formula; space group; case; theory; remark; substitution energy [eV]
Ag6AlBi; Pmm2; Mg substitutional on Al, site fraction 1/4; DFT (PBEsol); doubtful: it includes the strain energy of another functional's geometry; -0.30
rock-salt CrTe; -; Fe substitutional on Cr, site fraction 1/16; vdW-DF-C09; doubtful: it includes the strain energy of another functional's geometry; 0.91
Cu2SeTe; Pmm2; In substitutional on Cu (8-fold site), site fraction 1/16; PBE+D3(BJ); doubtful; -0.20
HfN3TiZr; P3m1; vanadium substitutional on Ti, site fraction 1/4; MACE-MPA-0 (machine-learned potential); -; 1.49
NiSi3P4; Fmm2; As substituting for Si (site 2 of 2), under +0.75% of biaxial strain in the (110) plane, 1 in 12; DFT (PBEsol); -; 1.50
CaHf2O5; Cmcm; H substituting for O (next to 2 Ca and 2 Hf), 1 in 20; DFT-LDA; doubtful; 6.96
MgZn2O3; P3m1; N substituting for O (next to 3 Mg and 1 Zn), 1 in 12; r2SCAN meta-GGA; -; 5.89
Al2P3Sc; P-6m2; C substitutional on P (next to 6 Al), site fraction 1/12; SevenNet-l3i5 (machine-learned potential); -; 2.58
MoN2Zr; P3m1; Hf substitutional on Zr, site fraction 1/9; DFT (PBEsol); doubtful; 0.06
MoAs; P63/mmc; W substituting for Mo (site 2 of 2), 1 in 16; SevenNet-l3i5 (machine-learned potential); -; 0.57
Zr2NbMoC4; P-1; B substituting for C (next to 2 Mo, 1 Nb and 3 Zr), 1 in 16; PET-OMAD-S (machine-learned potential); -; 0.19
Al3GaMg2O8; C2/m; Zn substitutional on Mg, site fraction 1/4; DFT (PBE); -; 3.08
Al2AsSb; P-4m2; Se substitutional on As, site fraction 1/8; DFT (PBEsol); -; 0.34
antiperovskite CCdNi3; -; Ga substitutional on Cd, site fraction 1/8; PET-OMAD-S (machine-learned potential); -; -0.74
Si4Ti3W; Pmm2; Mn substitutional on Ti (site 1 of 3), site fraction 1/12; DFT-LDA; doubtful: it includes the strain energy of another functional's geometry; 0.59
Al2CTe; R3m; Si substitutional on Al (4-fold site), site fraction 1/32; DFT (PBEsol); -; 0.79